First-principles data

At the transition-state theory on PBE0-D3(BJ) level, the gas-phase reaction Sn(iPr)4 → SnH(iPr)3 + propene (remark: not checked against measurements) shows a log10 of the HPL rate constant k∞ in s⁻¹ at 200 °C of -20.5, a log10 of the HPL rate constant k∞ in s⁻¹ at 300 °C of -14.6 and a log10 of the HPL rate constant k∞ in s⁻¹ at 400 °C of -10.3.
According to GGA-PBEsol, the band of the skeletal bend at Si bonded to C and three O (mixed with the antisymmetric Si-O stretch of O bonded to C and Si; one mode per cell) at the reacting site after the step O-H* + Si(nPr)(OMe)3 → O-Si(nPr)(OMe)2* + MeOH on amorphous SiO$_{2}$ with 4.1 OH/nm² (1.5 nm² cell) (remark: such values missed their lab check in r2SCAN+rVV10; one small patch, and a learned potential made the glass; the product may have lower forms) has a harmonic vibrational wavenumber ν̃ of 804 cm-1.
At the r2SCAN-D4//ωB97X-D3(BJ) level, the gas-phase dissociation InH2(OMe) → InH2 + OCH3 (remark: not checked against measurements) shows a bond dissociation energy D_0 of 3.11 eV.
According to HSE06 on r2SCAN geometries, an In atom (bonded to 5 O at 2.03 to 2.31 Å) in amorphous indium-gallium oxide (3:1 In:Ga) (defect-free, quenched sample 4) (remark: such values missed their lab check, which had only other elements; a learned potential made the glass) has a nuclear quadrupole interaction constant C_Q(¹¹⁵In) of 288 MHz.